First-principles data

formula & space group & case & theory & remark & result \\
\hline
La$_{2}$Si$_{2}$O$_{7}$ with an amorphous structure & - & reaction Si-O + NH3 → Si-NH2 + H-O of one molecule with one Si-O bond, min. found across such bonds & r2SCAN on r2SCAN+rVV10 geometries & barely checked against measurements; a learned potential made the glass; probably about 0.2 eV too low, to judge by coupled cluster on molecules; the search is unsure in glasses with a metal; includes a lasting rearrangement of the glass & TS energy (relative to the isolated molecule and bare glass) 0.74 eV \\
Ru & P63/mmc & ordered alloy with Mg on 1 of 16 Ru sites, neutral Ru15Mg cell of symmetry P-6m2, in tension along [0001], other stresses relaxed & r2SCAN meta-GGA & run without spin, though a magnetic state lies lower at the highest stress & strain perpendicular to both the pulling direction and [2$\bar{1}$$\bar{1}$0] at 15% axial extension -2.8 %; strain perpendicular to both the pulling direction and [2$\bar{1}$$\bar{1}$0] at 17.5% axial extension -3.2 %; strain perpendicular to both the pulling direction and [2$\bar{1}$$\bar{1}$0] at 20% axial extension -3.6 % \\
oxygen vacancy (V_O) in the vicinity of the HfO$_{2}$/Si(001) interface & - & 1.1 Å into the amorphous HfO2 from interface 1, the upper (001) face of Si against HfO2, total charge 0, reaction: the O vacancy + H2 → 2 H on its cations & r2SCAN meta-GGA & one path at one site in one model; the bonds that change differ from those named; the reactants have a lower arrangement; not checked against measurements & reaction energy, ΔE -0.50 eV \\
gaseous GeOCl2 & - & name: dichlorooxogermanium & binary-encounter-Bethe (BEB) theory on G0W0 levels//ωB97X-D3(BJ) & this method missed its lab check & peak electron-impact total ionization cross section (TICS) 10.9 Å² \\
amorphous Ga-Zn oxide (Ga:Zn = 2:1) & - & O atom (neighbours Ga at 1.92 Å (which has 4 O), Ga at 2.00 Å (4 O), Ga at 2.05 Å (5 O), Zn at 2.20 Å (4 O); 2.88 Å from the defect) at an O vacancy (charge +1; the missing O was bonded to 3 Ga; nearest metals Ga at 1.6 Å, Ga at 2.1 Å, Ga at 2.2 Å, Ga at 3.1 Å and Zn at 3.3 Å) & r2SCAN meta-GGA & a learned potential made the glass; this form is never the stable one in HSE06 & s-orbital spin population in the atom's PAW sphere 0.004 electrons; p component of the local spin magnetization in the PAW sphere 0.047 electrons \\
the reaction SiC(CH3)(CHC(CH3)(O))(O)* → acac* + Si* on Rh(100) & - & acac: acetylacetonate & rev-vdW-DF2 & this method missed its lab check & forward barrier E$_{a}$,fwd, referenced to the adsorbed reactant 0.06 eV \\
Si(001) 2×1 surface without co-adsorbates & - & reaction SiH2Cl* → SiH2* + Cl* (decomposition of an adsorbed fragment; the group's Cl moves to a surface Si atom that is three or more bonds from its site, and its Si atom bonds to a surface Si atom that is two bonds from its site) at the two atoms of one dimer (Ge-SiH2Cl and Ge-Cl), 2.36 nm² surface cell & transition-state theory on rev-vdW-DF2//r2SCAN+rVV10 & r2SCAN+rVV10 missed its lab check on barriers; a state with two lone dangling bonds may have a lower, spin-polarized form; the reference surface relaxed to a lower form & common logarithm of the reaction rate constant over the barrier (s⁻¹) at T = 400 °C 8.4; common logarithm of the reaction rate constant over the barrier (s⁻¹) at T = 600 °C 9.2; common logarithm of the reaction rate constant over the barrier (s⁻¹) at T = 800 °C 9.7 \\
PZT 50/50 & #160 & silver at the zirconium position (Ag$_\text{Zr}$) & HSE06 hybrid DFT & - & E$_{ZPL}$ (electron capture, initial charge -2) 2.91 eV; E$_{rel}$ (e⁻ capture at q = -2) 1.30 eV; mean phonon energy E$_{ph}$ for capture of an electron by the -2 charge state 60 meV; classical activation energy for non-radiative electron capture by a centre of charge -2 0.50 eV; luminescence peak if a centre of charge -2 captures an electron radiatively 1.61 eV; emission FWHM at 300 K for electron capture in charge state -2 0.73 eV \\
iron & #229 & cleavage fracture on a (100) plane decorated with As_Fe substitutional defects, arsenic sheet concentration 3.22/nm², equivalent to 1 in every 4 primitive planar cells, neutral supercell, split at an interlayer distance of 1.39 Å & DFT (PBEsol) & not checked against measurements & change in unrelaxed cleavage energy per As atom with respect to the pristine crystal -1.73 eV; theoretical cohesive strength for rigid-block separation 35.2 GPa; relative change in cohesive strength (peak traction) vs. the pure crystal -14.3 % \\
ordered Hf$_{0.5}$Zr$_{0.5}$O$_{2}$ & #65 & platinum in an interstitial position (Pt$_\text{i}$) & DD-RSH-CAM & a lower state may be missing; spin-orbit coupling matters here, and is left out; less sure for a partly filled d or f shell; the carriers may be the host's own; a charge may not be stable; this method missed its lab check & (-2/-4) CTL above the VBM 5.78 eV; (-2/-4) CTL below the CBM 0.74 eV \\
gaseous GaMe3(thf) & - & name: trimethyl(tetrahydrofuran)gallium & binary-encounter-Bethe (BEB) theory on Hartree-Fock orbitals with an ωB97M-V threshold & not checked against measurements & Maxwellian EII rate coefficient at kT_e = 2 eV 6.4e-16 m³/s; Maxwellian EII rate coefficient at kT_e = 3 eV 4.6e-15 m³/s; Maxwellian EII rate coefficient at kT_e = 5 eV 2.9e-14 m³/s; Maxwellian EII rate coefficient at kT_e = 10 eV 1.5e-13 m³/s \\
In-doped MgZnO$_{2}$ (Pmc2₁), 12.5% In_Zn, 2.6×10²¹ cm⁻³ & - & ordered alloy supercell, periodic charge-neutral doping, pristine r2SCAN lattice constants, SOC not included & r2SCAN meta-GGA & the same calculation in HSE06 missed its lab check; the Fermi level is uncertain & Fermi level position with respect to the valence band edge (E$_{F}$ − E$_{v}$) 3.768 eV; increase in the optical absorption threshold energy 1.137 eV \\
amorphous In-Ga-Zn-O (In:Ga:Zn = 4:2:3) & - & In atom (neighbours O at 2.09, 2.11, 2.13 and 2.14 Å; nearest metal Zn at 3.11 Å; 2.34 Å from the defect) at an O vacancy (charge +2; the missing O was bonded to 1 In, 1 Ga and 1 Zn; nearest metals In at 2.3 Å, Zn at 2.7 Å, Zn at 2.7 Å, Ga at 3.2 Å and Ga at 3.4 Å) & HSE06 ΔSCF on r2SCAN geometries & not checked against measurements; a learned potential made the glass; includes a lasting rearrangement of the glass; without the cell's charged background, about 0.2 eV higher per unit of positive charge & ΔBE(In 3d) relative to the In mean in the defect-free film 0.74 eV \\
freestanding (010)-oriented ZrO$_{2}$ thin film 6 cation layers thick, cut from the ferroelectric orthorhombic Pca2_1 phase & - & 2×1 surface supercell, polar axis c, bare, 1 Si on the Zr sublattice per 54 Å² cell, dopants in the outermost cation layer & LDA on r2SCAN+rVV10 geometries & the same calculation in r2SCAN+rVV10 missed its lab check & ΔE$_{seg}$ of Si from the film centre (favourable if < 0) -0.815 eV per Si \\
SiO$_{2}$(101)-supported Sn_5 (α-cristobalite phase, 2.4 –OSiMe3 and 2.4 –OH per nm² of surface) & - & putative global minimum, unreacted with the surface & rev-vdW-DF2 & the same calculation in r2SCAN+rVV10 missed its lab check; an atom lies within the surface; may include a change of the surface itself; includes the cost of raising sunken adatoms to the surface & energy gain per atom on clustering of isolated adatoms (positive if clustering is favourable) 1.96 eV; detachment energy of one atom to an isolated adatom 2.60 eV \\
Si(111), with one OH on each top Si atom & - & gain peak (mostly the O-H stretch of weakly hydrogen-bonded OH bonded to Si) in the infrared difference spectrum (after less before, reacting groups only, field normal to the surface, 20 cm-1 line width) of the step O-H* + HfCl4 → O-HfCl3* + HCl, 1.2 nm² cell & r2SCAN+rVV10 & an idealized termination; the product may have lower forms & vibrational frequency in the harmonic approximation 3603 1/cm \\
vapor-phase protolysis Ir(hfac)(CO)2 + HI -> IrI(CO)2 + Hhfac & - & Hhfac: hexafluoroacetylacetone (enol), hfac: hexafluoroacetylacetonate & ωB97X-D3(BJ) & - & length of the reacting Ir–O bond in the first reactant 2.05 Å; MBO of the reacting Ir–O bond in reactant 1 0.88; Ir Hirshfeld charge (first reactant) 0.10 e; d(H–I) of the reacting bond in the second reactant 1.61 Å; Mayer bond order of the reacting H-I bond in the second reactant 0.99 \\
clean InP(110) surface & - & reaction In(CH3)3(g) → In(CH3)2* + CH3* (dissociative adsorption; In(CH3)2 goes to the P atom and CH3 to the In atom) at two top atoms that face each other across a trough (bare In and bare P), 1.47 nm² supercell & rev-vdW-DF2//r2SCAN+rVV10 & r2SCAN+rVV10 missed its lab check on barriers; a barrierless path may exist; a higher saddle may lie on the way; a lower path may exist; the saddle covers only a later part of the step; the saddle covers only part of the step; the saddle may be that of another motion & energy barrier in the reverse direction 0.08 eV \\
bare TiN(100) & - & surface Ti atom (bonded to 5 N, and to Br of the adsorbate; level with the adsorbate-free surface's top heavy atom; one of 4 alike) beside intact adsorbed SiBr4, coverage 0.86 per nm² & RPBE ΔSCF on r2SCAN+rVV10 geometries & its lab check passed, but had no case like this; partly dissociated, with a bond stretched by over 18%; at best metastable, as a reacted form is lower & XPS chemical shift of Ti 2p3/2 from the substrate component 0.15 eV \\
platinum & #225 & interstitial bromine (Br$_\text{i}$) diffusion, Br$_{2}$ pressure of 1 bar, dilute limit assumed, compound phases excluded & r2SCAN + harmonic transition-state theory & not checked against measurements; run without spin, though r2SCAN would give the crystal moments; the small cell strains the interstitial, raising its energy; the small cell strains the saddle, raising its energy & log₁₀[Φ/(atoms m⁻¹ s⁻¹)] at 100 °C -80.6; log₁₀[Φ/(atoms m⁻¹ s⁻¹)] at 400 °C -36.9; log₁₀[Φ/(atoms m⁻¹ s⁻¹)] at 800 °C -16.6 \\
zircon-type hafnium silicate & - & scandium at the hafnium position (Sc$_\text{Hf}$), charge +1, spin 1, about C1 symmetry, nucleus: O with 1 Si at 1.60 Å, 1 Hf at 2.19 Å and 1 Sc at 2.29 Å, 2.73 Å from the atom with the most spin & r2SCAN on HSE06 geometries & a lower, rearranged state exists; in a test radical the isotropic part was over 25% off the all-electron value & isotropic ¹⁷O HFCC -8.20 MHz; ¹⁷O anisotropic HFCC A$_{aniso}$ (A∥ = A$_{iso}$ + 2A_aniso) -4.77 MHz \\
β-Si$_{3}$N$_{4}$(0001) with NH$_{2}$ at 6.0 × 10¹⁴ cm⁻² and NH at 6.0 × 10¹⁴ cm⁻² & - & reaction N-H* + SiMe2Cl2 → N-SiMe2Cl* + HCl (first ligand exchange), 1.50 nm² supercell & RPBE//r2SCAN+rVV10 & r2SCAN+rVV10 missed its lab check on barriers & activation energy E$_{a}$ measured from the adsorbed state 1.25 eV; energy of the transition state with respect to the infinitely separated reactants 1.43 eV \\
Al$_{7}$BN$_{8}$ & #8 & cerium at the aluminum position (Ce$_\text{Al}$), ordered alloy, Wyckoff position 4b, coordinated by 4 N at an average distance of 1.90 Å & HSE06 hybrid DFT & a charge may not be stable; not checked against measurements & highest stable charge q 2 e \\
Si-O bond scission in SiF$_{3}$-OZr(OH)$_{3}$ (Zr silicate cluster model) by aqueous F⁻ & - & 3 additional explicit water molecules, 1 M etchant, associative pathway, not the lowest path found & r2SCAN-D4/SMD//B3LYP-D4 & this method missed its lab check; the metal has fewer neighbors than in many solids, so may react far more easily than its film; the metal may hold too few waters; forms with a further bridge, which can be much lower, were left out & ΔG‡ at 25 °C (maximum rise in G from the reactants or any prior minimum) 46.4 kJ mol⁻¹ \\
m-zirconium dioxide & - & nitrogen in an interstitial position (N$_\text{i}$), net magnetization 1 μB (q = +2), 0 μB (q = +1) & HISS & the host also self-traps holes; such barriers missed their lab check, and real ones can be far lower & classical activation energy for hole capture at charge +1, from the CC diagram 0.14 eV; non-radiative hole-capture barrier by Marcus theory, starting from charge state +1 0.06 eV \\
ordered AlSb$_{0.5}$As$_{0.5}$ & #115 & barium at the aluminum position (Ba$_\text{Al}$), chemically ordered alloy, growth conditions giving the lowest formation energy, Δμ(Ba) = -2.43 eV, Δμ(Al) = -0.35 eV with respect to elemental Ba and Al & r2SCAN+rVV10 with HSE06 band edges & not converged with the cell's size; not checked against measurements & defect formation energy at the valence band maximum (q = +1) 2.96 eV; defect formation energy at the valence band maximum (q = 0) 3.16 eV; defect formation energy at the valence band maximum (q = -1) 3.83 eV; formation energy with the Fermi level at midgap 3.16 eV \\
cubic TaN(100) + 7.8 O/nm² (adsorbed on the bare surface) & - & removal of one surface atom as NO(g), 0.77 nm² surface cell & r2SCAN+rVV10 & not checked against measurements; a rebuilt layer, which a real surface needn't reach; an upper bound; r2SCAN+rVV10's magnetism here may be an artefact; the starting surface has a lower form & energy cost of removal at the easiest site found, with any ligands abstracted from the surface 9.53 eV \\
amorphous In-Ga oxide (In:Ga = 1:1) & - & O atom (bonded to 2 In and 1 Ga; 3.47 Å from the defect) at interstitial H (charge -1; as a hydroxyl; nearest metals Ga at 2.3 Å, In at 2.6 Å, In at 2.7 Å, Ga at 2.7 Å and Ga at 2.7 Å) & r2SCAN meta-GGA & not checked against measurements; a learned potential made the glass; metals trap two of the electrons, and in HSE06 such forms are almost never as stable as charge +1; includes a lasting rearrangement of the glass; without the cell's charged background, about 0.2 eV higher per unit of positive charge; with the core hole its sign may differ & ΔE$_{B}$(O 1s, initial state) with respect to the pristine-film O average 0.24 eV; defect-induced initial-state shift in the O 1s binding energy of the same atom 0.34 eV \\
Mo at the coincidence interface of Cu(111) with N-terminated wurtzite AlN(000-1) & - & one solute atom per 0.72 nm², matched at 13:9 surface cells, rotated by 13.9°, AlN strained by -2.2% and -2.2% & r2SCAN meta-GGA & this method missed its lab check; an idealized interface, with no sites tried inside the AlN; the cell's two interfaces act on each other across the thin layer; the fracture surfaces are metastable; the conductor would break within itself first; includes a transfer of charge that parted faces wouldn't have & Rice-Wang change in cleavage work per impurity atom (negative when embrittling), impurity left on the AlN side of the cleaved interface -2.91 eV; W$_{sep}$(segregated) − W$_{sep}$(clean) per unit area, solute on the AlN fracture surface -0.65 J/m^2 \\
glassy In$_{2}$O$_{3}$ & - & O atom (bonded to 4 In; 3.42 Å from the defect) at an O vacancy with one H 3.8 Å away (charge -1; as H on metal; the missing O was bonded to 3 In; the metals nearest to the vacant site are In at 1.8 Å, In at 1.9 Å, In at 2.2 Å, In at 3.5 Å and In at 3.5 Å) & r2SCAN meta-GGA & not checked against measurements; a learned potential made the glass; it may ionize in a larger cell; metals trap two of the electrons, and in HSE06 such forms are almost never as stable as charge +1; without the cell's charged background, about 0.2 eV higher per unit of positive charge; with the core hole its sign may differ & ΔE$_{B}$(O 1s, initial state) with respect to the pristine-film O average 0.14 eV; defect-induced initial-state shift in the O 1s binding energy of the same atom -0.13 eV \\
gas-phase dissociation MnCp(CO)(OH2) → MnCp(OH2) + CO & - & - & r2SCAN-D4//ωB97X-D3(BJ) & not checked against measurements; a ground state's spin is unsure & bond dissociation energy D_0 1.49 eV \\
amorphous oxide of In and Zn in the atomic ratio 2:1 & - & H atom (neighbours Zn at 1.80 Å (which has 3 O), In at 1.92 Å (4 O), Zn at 2.15 Å (4 O); nearest O at 2.60 and 2.73 Å) at an O vacancy holding one H (charge -1; as H on metal; the missing O was bonded to 2 In and 2 Zn; nearest metals Zn at 1.8 Å, In at 1.8 Å, Zn at 2.3 Å, In at 2.3 Å and Zn at 3.3 Å) & HSE06 on r2SCAN geometries & such values missed their lab check, which had only other elements; a learned potential made the glass; the structure isn't a minimum in HSE06; it may ionize in a larger cell; metals trap two of the electrons, and in HSE06 such forms are almost never as stable as charge +1 & ²H quadrupole coupling constant C_Q 0.051 MHz; quadrupolar asymmetry 0.44 \\